{"compound": "ZrTaNb6", "space_group": "Amm2", "method": "OFR2", "calculated bandgap [eV]": 0.00}
{"compound": "ordered In0.75Al0.25As", "space_group": "No. 166", "system": "neutral antisite Al on the As sublattice (next to 6 In), pure-element reservoirs, 32-atom supercell", "method": "optB88-vdW", "remark": "doubtful: it includes the strain energy of another functional's geometry", "ΔE_f [eV]": 0.62}
{"compound": "Sc3Pd2Al3Ga", "space_group": "P-6", "method": "HSE06 hybrid DFT", "average volume per atom [Å³/atom]": 17.8}
{"compound": "K2CaSn2S4", "space_group": "No. 12", "system": "(100) surface plane, film thickness 19.5 Å", "method": "r2SCAN meta-GGA", "VBM depth below vacuum [eV]": 4.26}
{"compound": "RbIrTe2", "space_group": "R-3m", "method": "DFT (PBEsol)", "bulk elastic modulus [GPa]": 49}
{"compound": "ordered Si1.5Ge0.5C", "space_group": "No. 31", "system": "(100) surface plane, film thickness 9.3 Å", "method": "r2SCAN meta-GGA", "E_vac − E_CBM [eV]": 4.71}
{"compound": "Mg3Rh3Bi", "space_group": "No. 166", "system": "neutral Bi-site vacancy, 28-atom simulation cell", "method": "HSE06 hybrid DFT", "density of states within about 0.4 eV of the Fermi energy [states/eV per atom]": 0.217}
{"compound": "Mg2Pd3Sn", "space_group": "C2/m", "method": "PET-OMAD-S (machine-learned potential)", "bulk elastic modulus [GPa]": 111}
{"compound": "BiSb3Se6", "space_group": "No. 11", "method": "DFT (PBEsol)", "remark": "without LO-TO splitting", "maximum zone-center phonon frequency (no LO-TO splitting) [1/cm]": 201}
{"compound": "TaMo6", "space_group": "No. 148", "method": "WC", "remark": "doubtful: it includes the strain energy of another functional's geometry", "formation enthalpy [eV per atom]": -0.06}
{"compound": "Ti2VC3", "space_group": "No. 139", "system": "N substitutional on C (next to 5 Ti and 1 V), 6.67% N-doped", "method": "r2SCAN meta-GGA", "length of lattice vector a [Å]": 3.013, "c [Å]": 12.77, "average of the 6 shortest interatomic distances from the doping site [Å]": 2.142, "volume change per atom [%]": -0.335}
{"compound": "ZrTi2V3C6", "space_group": "No. 12", "system": "Mo substitutional on Ti, on 1 of 4 sublattice sites", "method": "BEEF-vdW", "density of states within about 0.4 eV of the Fermi energy [states/eV per atom]": 0.443}
{"compound": "Au8AgIn2", "space_group": "Immm", "method": "WC", "remark": "doubtful: it includes the strain energy of another functional's geometry", "formation enthalpy [eV per atom]": -0.07}
{"compound": "ZrPt5Zn4", "space_group": "P4/mmm", "system": "(110) surface, 8.2 Å film", "method": "r2SCAN meta-GGA", "surface energy per unit area [J/m²]": 1.66}
{"compound": "Ta5W4Zn", "space_group": "No. 123", "method": "SevenNet-l3i5 (machine-learned potential)", "minimum optical phonon frequency ω_min at the Γ point (imaginary modes negative) [1/cm]": 44.88}
{"compound": "AlSiO3", "space_group": "No. 162", "method": "SevenNet-l3i5 (machine-learned potential)", "average volume per atom [Å³/atom]": 11.3}
{"compound": "Ba2Pt5Ga4", "space_group": "No. 69", "system": "neutral Pt-site vacancy (site 2 of 3), 33-atom simulation cell", "method": "r2SCAN meta-GGA", "largest displacement of a host atom [Å]": 0.106}
{"compound": "LaPt2ZnSi", "space_group": "No. 129", "method": "r2SCAN meta-GGA", "length of lattice vector a [Å]": 4.239, "c [Å]": 10.47}
{"compound": "Rb3KAu2Sb2", "space_group": "Pm", "system": "neutral Rb-on-K antisite, 32-atom cell", "method": "r2SCAN meta-GGA", "average displacement of first-nearest-neighbor atoms away from the defect site [Å]": 0.019, "largest displacement of a host atom [Å]": 0.134}
{"compound": "SrCaCu2P2", "space_group": "No. 164", "system": "(11-20) surface plane, film thickness 4.0 Å", "method": "HISS", "remark": "doubtful: this k-mesh is coarse for a metal", "E_vac − E_CBM [eV]": 2.27}
{"compound": "In3P2Sb", "space_group": "No. 36", "system": "(110) surface plane, film thickness 12.7 Å", "method": "r2SCAN meta-GGA", "calculated E_g^dir [eV]": 1.287}
{"compound": "HfFeIrGa", "space_group": "F-43m", "system": "(110) surface, 4.3 Å film", "method": "r2SCAN meta-GGA", "magnetic moment per atom [μB per atom]": 0.42}
{"compound": "C7NH3Se", "space_group": "P1", "method": "r²SCAN+D3(BJ)", "calculated bandgap [eV]": 1.70}
{"compound": "SiS2", "space_group": "No. 14", "method": "HSE06+D3(BJ)", "remark": "doubtful: it includes the strain energy of another functional's geometry", "formation enthalpy [eV per atom]": -0.84, "measured": "SiS2 (Ibam): formation enthalpy = -250.6 kJ/mol, or -0.8658 eV/atom (298 K)"}